According to OFR2, Mg2PdAuAl [C2/c] (remark: doubtful) has a mixing enthalpy with respect to Immm Mg₂Pd₂Al and Immm Mg₂Au₂Al of -19.30 meV atom⁻¹.